Calculated properties

Formula, System, Functional, Remark, log10 of the rate per molecule in s⁻¹ at a co-reactant partial pressure of 100 Pa and 200 °C, log10 of the rate per molecule in s⁻¹ at a co-reactant partial pressure of 100 Pa and 300 °C, log10 of the rate per molecule in s⁻¹ at a co-reactant partial pressure of 100 Pa and 400 °C
the gas-phase reaction GaF3 + H2S → GaF2(SH) + HF, -, transition-state theory on ωB97M(2)//PBE0-D3(BJ), not checked against measurements; the saddle lies below the separated products; the reactants first form a complex; the barrier from the reactants' complex may be much higher, 5.5, 5.1, 4.8
gas-phase reaction BEt3 + H2O → BEt2(OH) + C2H6, -, transition-state theory on CCSD(T)//PBE0-D3(BJ), not checked against measurements; the barrier from the reactants' complex may be much higher, -8.0, -6.2, -4.9
gas-phase reaction GeMe4 + H2O → GeMe3(OH) + CH4, -, transition-state theory on CCSD(T)//PBE0-D3(BJ), not checked against measurements; the barrier from the reactants' complex may be much higher, -20.8, -16.5, -13.6
gas-phase reaction Ti(C5Me5)(OMe)3 + NH3 → Ti(C5Me5)(NH2)(OMe)2 + MeOH, -, transition-state theory on r2SCAN-D4//PBE0-D3(BJ), not checked against measurements; the saddle lies below the separated products; the barrier from the reactants' complex may be much higher, -4.5, -3.4, -2.6
the gas-phase reaction Al(iPr)3 + H2O → Al(iPr)2(OH) + C3H8, -, transition-state theory on r2SCAN-D4//PBE0-D3(BJ), not checked against measurements; the reactants first form a complex; the barrier from the reactants' complex may be much higher, 5.6, 4.9, 4.4
gas-phase reaction WCl4 + NH3 → WCl3(NH2) + HCl, -, transition-state theory on PBE0-D3(BJ), not checked against measurements; the saddle lies below the separated products; the barrier from the reactants' complex may be much higher, -1.5, -0.6, 0.1
the gas-phase reaction OsCp2 + HF → OsCpF + CpH, -, transition-state theory on ωB97M-V//PBE0-D3(BJ), not checked against measurements; the saddle lies below the separated products; the barrier from the reactants' complex may be much higher, -18.2, -14.3, -11.6
gas-phase reaction Rh(acac)3 + HF → RhF(acac)2 + Hacac, acac: acetylacetonato, transition-state theory on ωB97M-V//PBE0-D3(BJ), not checked against measurements; the saddle lies below the separated products; the barrier from the reactants' complex may be much higher, -7.0, -5.2, -3.9
gas-phase reaction ZrF4 + H2S → ZrF3(SH) + HF, -, transition-state theory on PBE0-D3(BJ), not checked against measurements; the saddle lies below the separated products; the barrier from the reactants' complex may be much higher, -1.9, -1.0, -0.3
the gas-phase reaction SiF4 + H2O → SiF3(OH) + HF, -, transition-state theory on ωB97M(2)//PBE0-D3(BJ), not checked against measurements; the barrier from the reactants' complex may be much higher, -8.2, -6.2, -4.8
gas-phase reaction Te(OtBu)2 + H2O → Te(OH)(OtBu) + tBuOH, -, transition-state theory on r2SCAN-D4//ωB97M-V, not checked against measurements; the barrier from the reactants' complex may be much higher, -3.0, -2.0, -1.4
the gas-phase reaction CoBr2 + SiH4 → CoHBr + SiH3Br, -, transition-state theory on ωB97M-V//PBE0-D3(BJ), not checked against measurements; the saddle lies below the separated products; oxidative addition wasn't searched, -5.0, -3.4, -2.3
gas-phase reaction MoOCl4 + H2 → Mo(O)HCl3 + HCl, -, transition-state theory on CCSD(T)//PBE0-D3(BJ), not checked against measurements, -10.5, -7.9, -6.1
gas-phase reaction SiH(NMe2)3 + HF → SiF(NMe2)3 + H2, -, transition-state theory on CCSD(T)//PBE0-D3(BJ), not checked against measurements; the barrier from the reactants' complex may be much higher, -10.5, -8.2, -6.6
the gas-phase reaction MoCl4 + SiH4 → MoHCl3 + SiH3Cl, -, transition-state theory on ωB97M(2)//PBE0-D3(BJ), not checked against measurements; oxidative addition wasn't searched, -7.5, -5.6, -4.2
gas-phase reaction InEt2(hmds) + H2O → InEt2(OH) + SiMe3(NHSiMe3), hmds: bis(trimethylsilyl)amido, transition-state theory on ωB97M-V//PBE0-D3(BJ), not checked against measurements; the saddle lies below the separated products; the reactants first form a complex; the barrier from the reactants' complex may be much higher, 3.9, 3.6, 3.4
gas-phase reaction WOCl4 + SiH4 → W(O)HCl3 + SiH3Cl, -, transition-state theory on r2SCAN-D4//PBE0-D3(BJ), not checked against measurements, -6.3, -4.7, -3.5
gas-phase reaction Rh(MeCp)(chd) + NH3 → Rh(NH2)(chd) + MeCpH, "chd: 1,3-cyclohexadiene", transition-state theory on r2SCAN-D4//PBE0-D3(BJ), not checked against measurements; the saddle lies below the separated products; the barrier from the reactants' complex may be much higher, -12.5, -9.9, -8.1
gas-phase reaction Rh(iPr-amd)(chd) + H2 → RhH(chd) + HiPr-amd, "chd: 1,3-cyclohexadiene, iPr-amd: N,N'-diisopropylacetamidinato", transition-state theory on PBE0-D3(BJ), not checked against measurements; the saddle lies below the separated products; oxidative addition wasn't searched, -4.6, -1.8, -0.3
the gas-phase reaction Nb(OEt)5 + H2 → NbH(OEt)4 + EtOH, -, transition-state theory on r2SCAN-D4//PBE0-D3(BJ), not checked against measurements; the saddle lies below the separated products, -7.9, -5.9, -4.5
gas-phase reaction Zn(NEtMe)2 + H2O → Zn(NEtMe)(OH) + HNEtMe, -, transition-state theory on PBE0-D3(BJ), not checked against measurements; the saddle lies below the separated products; the reactants first form a complex; the barrier from the reactants' complex may be much higher, 5.3, 4.8, 4.5
gas-phase reaction MoI4 + SiH4 → MoHI3 + SiH3I, -, transition-state theory on PBE0-D3(BJ), not checked against measurements; oxidative addition wasn't searched, -5.1, -3.6, -2.6
gas-phase reaction Ge(NEt2)4 + H2S → Ge(NEt2)3(SH) + HNEt2, -, transition-state theory on ωB97M(2)//PBE0-D3(BJ), not checked against measurements; a lower saddle may have been missed; the barrier from the reactants' complex may be much higher, -10.8, -8.7, -7.2
gas-phase reaction InMe3 + H2O → InMe2(OH) + CH4, -, transition-state theory on CCSD(T)//PBE0-D3(BJ), not checked against measurements; the barrier from the reactants' complex may be much higher, -2.3, -1.4, -0.7